Calculated properties

Within rVV10, OsHBr₆ (space group C2/m, no. 12) is found to have a bulk modulus of 17 GPa.